Simulation summary

amorphous SiO<sub>2</sub> surface bearing 4.1 OH groups per nm², MoO2Cl2 adsorbed on a full inhibitor layer of 1,2,4-triazole (bound by triazole + OH* → C2H2N3* + H2O; 3.4 per nm²), supercell area 1.45 nm², p<sub>gas</sub> = 10 Pa by transition-state theory on HSE06-D3(BJ)//r2SCAN+rVV10 (remark: not checked against measurements; one patch of a glass that a learned potential made; the slab has a lower form; with estimated vibrations) → log10(θ) at adsorption-desorption equilibrium for the intact molecule, 400 °C, reactions ignored -5.6
clean W(110), (cyclopentadienyl)tris(dimethylamido)hafnium adsorbed on a full inhibitor layer of hexafluoroacetylacetone (enol) (bound by Hhfac → C5HO2F6* + ½ H2; 2.0 per nm²), supercell area 1.48 nm², p<sub>gas</sub> = 10 Pa by transition-state theory on rev-vdW-DF2//r2SCAN+rVV10 (remark: not checked against measurements; with estimated vibrations) → log10(θ) at adsorption-desorption equilibrium for the intact molecule, 250 °C, reactions ignored -8.2